Simulation summary

When the tungsten titanium molybdenum sulfide W2TiMoS8 (P3m1) is calculated with PBEsol+DMFT, the maximum long-time d-shell magnetic moment in the paramagnetic phase is 0.061 μB, the largest instantaneous d-electron local moment is 1.733 μB and the quasiparticle mass renormalization is 1.065.
When cobalt monoboride (CoB) (P-6m2) (on the lattice of RuB) is calculated with PBEsol+DMFT, the maximum long-time d-shell magnetic moment in the paramagnetic phase is 0.329 μB, the largest instantaneous d-electron local moment is 1.487 μB and the quasiparticle mass renormalization is 1.601.
When the barium rhodium gallium arsenide BaRh2GaAs (I4mm) (+0.5% biaxial strain in the (100) plane) is calculated with PBEsol+DMFT, the maximum long-time d-shell magnetic moment in the paramagnetic phase is 0.039 μB, the largest instantaneous d-electron local moment is 1.174 μB and the quasiparticle mass renormalization is 1.067.
We ran PBEsol+DMFT on TaRhGe (F-43m) and found that its maximum long-time d-shell magnetic moment in the paramagnetic phase is 0.000 μB and its largest instantaneous d-electron local moment is 1.228 μB.
When intermetallic Ir2PtNi (I-4m2) (+1.5% biaxial strain in the (001) plane, other dimensions held) is calculated with PBEsol+DMFT, the maximum long-time d-shell magnetic moment in the paramagnetic phase is 0.231 μB, the largest instantaneous d-electron local moment is 1.064 μB and the quasiparticle mass renormalization is 1.316.
We ran PBEsol+DMFT on LaTiPt2Ga (I-4m2) and found that its maximum long-time d-shell magnetic moment in the paramagnetic phase is 0.226 μB, its largest instantaneous d-electron local moment is 1.614 μB and its quasiparticle mass renormalization is 1.111.
We ran PBEsol+DMFT on IrRhCdGa (F-43m) and found that its maximum long-time d-shell magnetic moment in the paramagnetic phase is 0.045 μB, its largest instantaneous d-electron local moment is 1.135 μB and its quasiparticle mass renormalization is 1.067.
When ZrTiPd2Cu2In2 (P-4m2) is calculated with PBEsol+DMFT, the maximum long-time d-shell magnetic moment in the paramagnetic phase is 0.149 μB, the largest instantaneous d-electron local moment is 1.648 μB and the quasiparticle mass renormalization is 1.099.